Simulation summary

At the MS-B86bl level, zirconium at the tantalum position (Zr_Ta) in ScTaFe4 (F-43m) (1 of 4 replaced) (remark: doubtful: it includes the strain energy of another functional's geometry) shows a substitution energy of -0.43 eV.
According to DFT (PBEsol), nickel at the rhodium position (Ni_Rh) in ScRh2Si2 (I4/mmm) (1 of 10 replaced) has a substitution energy of 0.79 eV.